Computed values

Co (cobalt) in P63/mmc, #194, brittle cleavage along a (0001) sheet of Mg solutes occupying Co lattice sites, 1 Mg per 4 primitive in-plane unit cells (planar density 4.78 × 10¹⁴ cm⁻²), electrically neutral cell, fracture plane between layers initially 1.98 Å apart by RPBE on rescaled PBEsol geometries (remark: the same calculation in PBEsol missed its lab check) => change in relaxed ideal work of fracture per Mg atom (energy at the new surface minus that in the bulk, negative if embrittling) -1.27 eV, relative change in relaxed W_sep vs. the pure crystal -24.4 %
bond scission step CF3C(O)CHC(CF3)O* → CF3C(O)CC(CF3)O* + H* on Ru(0001), hfac: hexafluoroacetylacetonate by harmonic transition-state theory on optB88-vdW//rev-vdW-DF2 (remark: the same calculation in rev-vdW-DF2 missed its lab check on barriers) => log10 k_fwd (s⁻¹) at 200 °C 5.0, log10 k_fwd (s⁻¹) at 300 °C 6.6, log10 k_fwd (s⁻¹) at 400 °C 7.7, log10(k_rev/s⁻¹) at 300 °C, per site at unit coverages 5.7
layered Ruddlesden-Popper perovskite Ca2ZrO4, (001)-oriented film, +2% in-plane biaxial strain, Pbca phase, ideal RP cell axes, a ≤ b by LDA (remark: the same calculation in PBEsol on the r2SCAN+rVV10 structure missed its lab check) => ε∞,aa 4.23, clamped-ion permittivity along the b axis 4.23, high-frequency dielectric constant along c 4.08
a parallel bilayer of H-WTe2 on H-MoTe2 in AbA CaC stacking, sites lettered from the bottom, anions in capitals, strained to a common lattice by r2SCAN+rVV10 (remark: not checked against measurements) => energy measured from that of the AbA BcB registry -1.98 meV per unit cell, van der Waals gap (distance between facing atomic planes) 3.578 Å, electrostatic potential jump from the vacuum below to the vacuum above 86.6 mV, interlayer shear mode of rigid layers 13.7 cm^-1, interlayer breathing mode frequency in the rigid-layer approximation 22.1 cm^-1, interlayer electron transfer (bottom to top) -2.53 ×10¹² cm⁻²
SiCl3F/RuSi(110) (CsCl-type, Ru/Si-terminated) by RPBE//rev-vdW-DF2 (remark: the same calculation in rev-vdW-DF2 missed its lab check) => Ead (negative = bound) 0.32 eV, formation energy ΔEf with respect to gaseous HF, SiH4, HCl and H2 -2.90 eV
an O vacancy with added N near the interface of amorphous SiO2 on amorphous InGaZnO4, 6.4 Å into the amorphous InGaZnO4 from interface 1 by HSE (remark: one site in one model; this method missed its lab check) => isotropic HFCC (14N) of the atom with the largest spin population, charge state +2 35.9 MHz
InGaZnO4 quenched into the amorphous state at 3 K ps⁻¹, O atom (bonded to 2 In and 1 Zn; 3.90 Å from the defect) at an O vacancy holding one H (charge -1; as H on metal; the missing O was bonded to 2 In and 1 Ga; nearest metals Ga at 1.7 Å, In at 1.8 Å, In at 2.2 Å, Ga at 3.3 Å and Zn at 3.5 Å) by LAK on r2SCAN geometries (remark: such values missed their lab check; a learned potential made the glass; it may ionize in a larger cell; metals trap two of the electrons, and in HSE06 such forms are almost never as stable as charge +1) => ¹⁷O quadrupole coupling constant (C_Q) 4.75 MHz
boron-doped HfO2, monoclinic P21/c polymorph, 12.5% cation-site substitution, 3.12% of O sites vacant as compensation, fully relaxed Hf28B4O62 supercell, one special quasi-random structure by HSE => average clamped static dielectric constant 15.2, smallest principal component of the clamped static dielectric tensor 13.4, median principal value of the static relative permittivity tensor, constant strain 15.4, ε_max^S (static, largest principal value) 16.8
gaseous MoOCl3, name: trichlorooxomolybdenum by ωB97X-D3(BJ) => maximum Hirshfeld spin population ρs(Cl) 0.11
amorphous In-Ga-Zn oxide (In:Ga:Zn = 1:1:4), O atom (neighbours Zn at 1.93 Å (which has 4 O), Zn at 1.95 Å (4 O), Zn at 1.95 Å (4 O), Zn at 2.31 Å (5 O); 2.36 Å from the defect) with the most spin in its sphere at interstitial H (charge 0; as H on metal; nearest metals Zn at 1.8 Å, Zn at 2.0 Å, In at 2.4 Å, Zn at 2.6 Å and In at 3.0 Å) by HSE06 on r2SCAN geometries (remark: a learned potential made the glass; the structure isn't a minimum in HSE06; this form is never the stable one in HSE06) => Fermi contact coupling A_iso of ¹⁷O -27.0 MHz, ¹⁷O hyperfine coupling Axx (smallest-magnitude principal value) 16.0 MHz, intermediate-magnitude principal value of the ¹⁷O hyperfine tensor 16.0 MHz, largest-magnitude principal component of the oxygen-17 hyperfine interaction -115 MHz
MoO2F2 adsorbate on Mo(111) by optB88-vdW//rev-vdW-DF2 (remark: the same calculation in rev-vdW-DF2 missed its lab check) => Ead (negative = bound) -5.46 eV, reaction energy to form it from solid molybdenum and gaseous HF, H2O and H2 -6.24 eV
WO2Cl2 + N2H4 → WO2(NH2NH)Cl + HCl (gas-phase protonolysis) by ωB97X-D3(BJ) => entropy of the singlet transition state relative to the separated reactants at 298 K and 1 bar -171.8 J/(mol K), ZPVE term in the enthalpy barrier for the singlet channel with respect to infinitely separated reactants -8.1 kJ mol⁻¹
(2×1)-reconstructed Si(100) surface with each dimer capped by one OH and one H and all OH on the same side of the row, band of the symmetric C-H stretch of CH3 bonded to C (3 modes per cell) at the reacting site after the step O-H* + Hf(NEtMe)4 → O-Hf(NEtMe)3* + HNEtMe, 1.2 nm² supercell by r2SCAN+rVV10 (remark: not checked against measurements; this method's intensities are noisy on Si and Ge, and weak ones by twofold or more; the product may have lower forms) => IR intensity per cell with the field normal to the surface 9.8 km/mol
bare W(110), one impact of a neutral 15 eV Ar atom, incident along the normal, on a line that passes 0.87 Å from W at the top and 0.84 Å from W 2.1 Å below the top, slab at 0 K, depths below the host's highest atom, negative above it by r2SCAN molecular dynamics (remark: one trajectory, not a mean) => potential energy change ΔV at 47.9 fs along the trajectory 4.85 eV, potential energy change ΔV at 59.5 fs along the trajectory 3.67 eV, potential energy change ΔV at 80 fs along the trajectory 3.88 eV, potential energy change ΔV at 89.8 fs along the trajectory 3.53 eV, potential energy change ΔV at 99.5 fs along the trajectory 3.40 eV, potential energy change ΔV at 118.8 fs along the trajectory 4.01 eV
reaction Rh(C2H4)2(Cp)* → Rh(C2H4)2* + (Cp)* on Al/Rh-terminated RhAl(110) by optB88-vdW//rev-vdW-DF2 (remark: this method puts whole depositions too far uphill) => reaction energy at infinite separation of the adsorbed species -1.46 eV
a-In–Ga–Zn–O with cation ratio In:Ga:Zn = 1:3:6, O atom (bonded to 2 In, 1 Ga and 1 Zn at 1.91 to 2.28 Å), pristine structure from quench run 1 by LAK on r2SCAN geometries (remark: such values missed their lab check; a learned potential made the glass; the sign means little, as η is near 1) => ¹⁷O quadrupole coupling constant (C_Q) -2.55 MHz
the gas-phase dissociative ionization e⁻ + Sn(OtBu) → Sn⁺ + OtBu + 2 e⁻ by PBE0-D3(BJ)//ωB97X-D3(BJ) (remark: not checked against measurements) => thermodynamic energy threshold E_thr at 0 K 10.28 eV
gas-phase reaction TiBr4 → TiBr3 + Br by ωB97M(2)//PBE0-D3(BJ) (remark: not checked against measurements) => ΔHr(T = 298 K) 322.6 kJ mol⁻¹
amorphous In-Ga-O with In:Ga = 1:5, O atom (bonded to 1 In and 2 Ga; 3.66 Å from the defect) at interstitial H (charge +1; as a hydroxyl; nearest metals Ga at 2.3 Å, Ga at 2.6 Å, Ga at 2.6 Å, Ga at 2.7 Å and Ga at 2.9 Å) by HSE06 on r2SCAN geometries (remark: such values missed their lab check; a learned potential made the glass) => ¹⁷O quadrupole coupling constant (C_Q) 6.74 MHz
pseudomorphic Pb on monolayer WSe2, 3 monolayers by r2SCAN+rVV10 => work function 4.14 eV, min. distance, first deposited layer to substrate selenium atoms 3.82 Å, Bader charge per atom in the first layer 0.06 e, abs(ms) per atom in the topmost layer, Hirshfeld partitioning 0.00 μB
GaAs (gallium(III) arsenide), Sr-on-Ga substitution, 1×10²⁰ cm⁻³ defects in the -1 charge state, Sr displaced from the lattice site on relaxation, without phonon–carrier scattering by r2SCAN + T-matrix and Boltzmann transport (remark: this method missed its lab check on dopants that give free carriers; the defect's scattering is probably a little low; rough, as an atom is too loosely held to be harmonic) => lattice thermal conductivity at 300 K with a boundary scattering length of 20 nm 5.04 W m⁻¹ K⁻¹, lattice thermal conductivity at 300 K with a boundary scattering length of 100 nm 8.72 W m⁻¹ K⁻¹, lattice thermal conductivity at 300 K with a boundary scattering length of 1000 nm 12.2 W m⁻¹ K⁻¹
ZnO (zinc(II) oxide), Cu–F complex (Cu_{Zn}–F_{O}), charge +1, spin 1/2, about Cs symmetry, nucleus: Zn with 4 O at 1.96 to 2.00 Å, 3.1 Å from the atom with the most spin, mean of 2 alike by HSE => ⁶⁷Zn electric quadrupole coupling e²qQ/h 4.68 MHz, asymmetry parameter η 0.52, integrated spin magnetization in the atom's Voronoi volume 0.000 electrons, d-projected spin magnetization within the atom's PAW sphere 0.001 electrons
the reaction SiH3OC(CH3)(CHC(CH3)(O))* → acac* + SiH3* on Sc/Si-terminated ScSi(010) (axes c < a < b), acac: acetylacetonate by optB88-vdW//rev-vdW-DF2 (remark: the same calculation in rev-vdW-DF2 missed its lab check; the program warned about an electronic state; it probably has a faster way to split) => ETS relative to the gas-phase reactant -3.41 eV
amorphous Si3N4 surface with 4.3 NH2 nm⁻² and 4.3 NH nm⁻², reaction Mo(CO)6 → Mo(CO)5* + CO at a full inhibitor layer of pivalic acid (bound by tBuCOOH + NH2* → C5H9O2* + NH3; 3.4 per nm²), less one molecule per cell,, 1.16 nm² surface unit cell by optB88-vdW//r2SCAN+rVV10 (remark: not checked against measurements; its edge-sharing tetrahedra may be unusually reactive; one patch of a glass that a learned potential made; the slab has a lower form) => TS energy relative to separated reactants 0.95 eV, activation barrier from the adsorbed state 1.76 eV, transition-state destabilization by the inhibitor (positive if raised), inhibited minus uninhibited surface at their respective best sites 0.52 eV, reaction energy with the products still adsorbed, referenced to the separated reactants 0.33 eV, reaction energy from the separated reactants to the separated products 0.34 eV
aqueous [SnCl2(H2O)4]²⁺, octahedral, singlet by B3LYP-D4/C-PCM with no outer waters => d(Sn–Cl) 2.353 Å, distance from Sn to the nearest coordinated water oxygen 2.156 Å, largest Sn–Ow bond distance 2.174 Å
rhombohedral yttrium oxyfluoride, Ru-on-Y substitution, μi = μi(pure element) for every species by r2SCAN with HSE06 band edges (remark: not checked against measurements) => defect formation energy at mid-gap 9.92 eV, most stable charge state with the Fermi level at midgap 0.00 e
Zn/Ti co-substituted wurtzite AlN with cation-site fractions of 4.17% Zn and 4.17% Ti, σ = 0, Al44Zn2Ti2N48 SQS (one configuration), lowest path found for P reversal of 48 f.u., no constraint on the path by HSE06 on r2SCAN+rVV10 geometries => computed energy band gap (at the transition state) 4.01 eV
GeH(GeH3)2-GeH3 + HF reaction in water (Ge-Ge cleavage, Ge cluster model), 1 M etchant, +3 explicit H2O, direct reaction, no adduct formed by ωB97M-V/SMD//B3LYP-D4 (remark: this method missed its lab check) => electronic energy of the entrance-channel complex relative to the separated-reactant asymptote -25.6 kJ mol⁻¹, electronic energy of the transition state relative to the separated reactants (Ge-F forms, Ge-Ge breaks and 4 H transfers) 121.6 kJ/mol, electronic energy of the post-reaction complex with respect to the separated reactants -3.3 kJ mol⁻¹
reduced-density amorphous SiO2, one CO molecule, lowest-energy solute site in one amorphous cell, centred 3.34 Å from the nearest atom of the solute-free host, minimum solute–host separation r(C–O) = 3.10 Å by rev-vdW-DF2 on r2SCAN+rVV10 geometries (remark: not checked against measurements; the glass is a bond-switching model) => solution energy E_sol (gas-phase reference, negative = bound) -0.27 eV
decomposition SiCl4* → SiCl3* + Cl* over MnP-structured RhSi (011), Si termination, axes b < a < c by harmonic transition-state theory on rev-vdW-DF2 (remark: this method missed its lab check on barriers) => log10 k_fwd (s⁻¹) at 200 °C 3.3, log10 k_fwd (s⁻¹) at 300 °C 4.9, log10 k_fwd (s⁻¹) at 400 °C 6.0, log10(k_rev/s⁻¹) at 300 °C, per site at unit coverages -7.1, log₁₀ of the surface reaction probability per collision from the gas phase at 300 °C -7.4
gas-phase reaction Ru(EtCp)2 → Ru(EtCp) + EtCp by a collision-limit estimate on CCSD(T)//PBE0-D3(BJ) with Lindemann falloff (remark: not checked against measurements) => upper-limit log10 k (k in s⁻¹) at 300 °C with 100 Pa of N2 as bath gas -33.5
polar Pca2₁ orthorhombic HfO2, (001) film, +3% biaxial strain, lowest-barrier unconstrained switching path found, 32 f.u. by LDA (remark: not checked against measurements; the path passes a structure below both polar states; its saddle is one of uniform reversal) => switching barrier Eb 21.6 meV per formula unit